Calculations on B2S2O9 (space group C2) with r2SCAN+rVV10 yield a formation energy of -1.78 eV per atom.
Calculations on CoMnTi2 (space group Fm-3m) with r2SCAN yield a bulk modulus of 186 GPa.
Calculations on NaV3S2O14H6 (space group R-3m) with r2SCAN+U (remark: the magnetic order is undecided) yield a net magnetic moment of 0.23 μB per atom.
Calculations on AlMgB4 (space group P6/mmm) with PBE yield a density of 2.91 g/cm³, an energy above competing phases of -31 meV/atom, a cohesive energy of 5.13 eV/atom and a states at Fermi level of 0.12 per eV per atom.
Calculations on Bi2O5Se (space group Cc) (gap: HSE06, wavelength: 589, thickness: 500) with an independent-particle absorption spectrum (r2SCAN+rVV10, shifted to HSE06's gap) yield a theoretical height of the onset of absorption above the band gap of 0.13 eV, a spread of the onset of absorption between polarisations of 0.09 eV, an absorption coefficient at 589 nm of 0.00 per μm, a limiting solar efficiency of a film 500 nm thick of 0.0 %, a refractive index at 589 nm of 2.40 and a birefringence at 589 nm of 0.044.
Calculations on Hf3Te2S2Br4 (space group P2/m) with HSE06 yield a theoretical band gap of 0.54 eV.
Calculations on NbKS2 (space group P6_3/mmc) with HSE06+D3 yield a formation energy of -1.45 eV per atom.
Calculations on CdZnCl4 (space group Fd-3m) with r2SCAN+rVV10 yield a formation energy of -1.16 eV per atom.
Calculations on RuCsF3 (space group Pm-3m) with r2SCAN yield a density of 6.15 g/cm³, an energy above competing phases of 365 meV/atom and a cohesive energy of 3.91 eV/atom.
With r2SCAN, we obtain for Be4Ni3 (space group P4_2/mnm) a formation energy of -0.08 eV per atom.
With r2SCAN+rVV10, we obtain for NbOBrF2 (space group Cm) a volume of 19.3 Å³ per atom.
Calculations on SrLiSb (space group Pnma) with HSE06 yield a theoretical least direct gap of 1.17 eV.